Computed values

| Compound | Symmetry | Case | Method | Remark | Result |
|---|---|---|---|---|---|
| hafnium titanate(010) surface | Pc | 10.0 Å film | PBE | - | average nearest-neighbor distance 1.894 Å; z_max − z_min of the slab's atomic positions 9.421 Å; shortest interatomic contact 1.772 Å |
| stannous fluoride(111) surface | Fm-3m | 13.4 Å film | PBEsol | doubtful | average nearest-neighbor distance 2.294 Å; z_max − z_min of the slab's atomic positions 10.74 Å; shortest interatomic contact 2.225 Å |
| RhPt | R-3m | (11-20) surface, 6.8 Å film | PBEsol | - | average nearest-neighbor distance 2.616 Å; z_max − z_min of the slab's atomic positions 5.301 Å; shortest interatomic contact 2.572 Å |
| tantalum carbide(110) surface | F-43m | 15.3 Å film | PBEsol | - | average nearest-neighbor distance 2.049 Å; z_max − z_min of the slab's atomic positions 13.68 Å; shortest interatomic contact 2.008 Å |
| FeCoTe2(100) surface | Imm2 | 3.9 Å film | PBEsol | doubtful | average nearest-neighbor distance 2.451 Å; z_max − z_min of the slab's atomic positions 3.400 Å; shortest interatomic contact 2.381 Å |
| α-lead dioxide(100) surface | - | 5.1 Å film | PBEsol | - | average nearest-neighbor distance 2.054 Å; z_max − z_min of the slab's atomic positions 4.697 Å; shortest interatomic contact 2.038 Å |
| K2PtCl6-type Rb2WCl6(111) surface | - | 22.7 Å film | PBEsol | - | average nearest-neighbor distance 2.603 Å; z_max − z_min of the slab's atomic positions 19.83 Å; shortest interatomic contact 2.360 Å |
| CoNiGeSi3(11-20) surface | R3m | 5.8 Å film | PBE | - | average nearest-neighbor distance 2.337 Å; z_max − z_min of the slab's atomic positions 4.189 Å; shortest interatomic contact 2.313 Å |
| white tin (tin) | - | (110) surface, 6.2 Å film | PBEsol | - | average nearest-neighbor distance 2.973 Å; z_max − z_min of the slab's atomic positions 3.986 Å; shortest interatomic contact 2.973 Å |
| ZrTiN2 | Pmmn | (010) surface, 8.9 Å film | PBE | - | average nearest-neighbor distance 2.127 Å; z_max − z_min of the slab's atomic positions 6.784 Å; shortest interatomic contact 2.035 Å |
| TiHfCN | P4/mmm | (110) surface, 4.5 Å film | PBE | - | average nearest-neighbor distance 2.141 Å; z_max − z_min of the slab's atomic positions 2.255 Å; shortest interatomic contact 2.073 Å |
| LiAg | - | film with its surfaces parallel to the (110) planes, about 11 Å thick, with Y for the outermost Li | PBE | - | average nearest-neighbor distance 2.745 Å; vertical height h between the lowest and highest atoms 10.57 Å; first-neighbor distance from a substitutional site to the film's host atoms 2.926 Å |
| bismuth telluride | R-3m | 2D slab, 1 layer | PBE+D3(BJ) | - | average nearest-neighbor distance 3.096 Å; vertical height h between the lowest and highest atoms 7.574 Å; lattice constant a 4.356 Å |
| Hf2ReZn(110) surface | Fm-3m | 6.9 Å film | PBEsol | - | average nearest-neighbor distance 2.751 Å; z_max − z_min of the slab's atomic positions 4.654 Å; shortest interatomic contact 2.658 Å |
| In2PAs(110) surface | I-42d | 4.3 Å film | PBE | - | average nearest-neighbor distance 2.550 Å; z_max − z_min of the slab's atomic positions 2.834 Å; shortest interatomic contact 2.515 Å |
| TiTaCo2Si2(100) surface | Pmn21 | 3.6 Å film | PBEsol | - | average nearest-neighbor distance 2.311 Å; z_max − z_min of the slab's atomic positions 2.261 Å; shortest interatomic contact 2.221 Å |